MgCu2SiOTe3 [Cm, No. 8] by DFT (PBEsol) -> density of states within about 0.2 eV of the Fermi level 0.024 states/eV per atom
rhombohedral antimony by optB88-vdW -> density of states within about 0.2 eV of the Fermi level 0.063 states/eV per atom